Calculated properties

BaLa2PtO5 (barium lanthanum platinum oxide) in P4/mbm, T/K = 300
functional: DFT-r2SCAN
frequency below which heat is carried (50%): 57 cm-1
frequency below which heat is carried (90%): 297 cm-1

WMoSe4 (tungsten molybdenum selenide) in P-6m2, valence-band holes
functional: r2SCAN+SOC
remark: The undoped crystal's own electrons and holes change the coefficient by 10 μV/K or more up to 10¹⁸ per cm³ at 900 K, and the second set's often at heavier doping and lower temperature too. Those values hang on the gap, and on giving electrons and holes the same relaxation time. r2SCAN usually makes a gap too narrow. HSE06 gives these bands a gap of 1.30 eV
Seebeck coefficient at 600 K (doping 1e+18 per cm³): 604 μV/K
Seebeck coefficient at 600 K (doping 1e+19 per cm³): 407 μV/K
Seebeck coefficient at 600 K (doping 1e+20 per cm³): 215 μV/K
Seebeck coefficient at 600 K (doping 1e+21 per cm³): 66 μV/K

double perovskite YSr2SbO6
functional: DFT-r2SCAN
rms displacement at 298 K (Sb, a): 0.052 Å
rms displacement at 298 K (Sb, b): 0.052 Å
rms displacement at 298 K (Sb, c): 0.052 Å
rms displacement at 298 K (O, a): 0.087 Å
rms displacement at 298 K (O, b): 0.091 Å
rms displacement at 298 K (O, c): 0.089 Å

Ga2MnTeS3 in P1
functional: r2SCAN and HSE06
largest shear thickness coupling k2: 1.3 %
largest clamped film e31f: 0.24 C/m²
largest harvesting figure: 0.72 GPa

Li3GaF6 (lithium gallium fluoride) in Pna21
functional: DFT-r2SCAN
spontaneous polarisation: 0.0 μC/cm²
switching barrier upper bound: 12.7 meV/atom
polar well depth upper bound: 12.7 meV/atom
non-polar reference's energy above the crystal: 12.7 meV/atom

YAgTeSe in Cmm2
functional: r2SCAN+rVV10
remark: without LO-TO splitting
top optical phonon: 189 cm-1

β-PbTeO3, n-type conduction
functional: r2SCAN+SOC
Seebeck coefficient at 600 K (doping 1e+18 per cm³): -680 μV/K
Seebeck coefficient at 600 K (doping 1e+19 per cm³): -482 μV/K
Seebeck coefficient at 600 K (doping 1e+20 per cm³): -287 μV/K
Seebeck coefficient at 600 K (doping 1e+21 per cm³): -111 μV/K

Sc2Te3 (scandium telluride) in Fddd
functional: r2SCAN+rVV10
mean on site force constant (Sc): 95 N/m
mean on site force constant (Te): 92 N/m